Simulation summary

With r2SCAN on HSE06 geometries, we obtain for a complex of a gallium-on-arsenic antisite defect and a tellurium-for-arsenic substitution (GaAs–TeAs) in GaAs (charge 0, spin 1/2, about Cs symmetry, nucleus: As with 4 Ga at 2.43 to 2.49 Å, 3.96 Å from the atom with the most spin, mean of 2 alike) (remark: the isotropic part lacks core polarization; in a test radical the isotropic part was over 25% off the all-electron value) an isotropic part of the ⁷⁵As hyperfine interaction of 34.4 MHz and a ⁷⁵As dipolar hyperfine coupling A$_{dip}$ (A∥ = A$_{iso}$ + 2A_dip) of 10.6 MHz.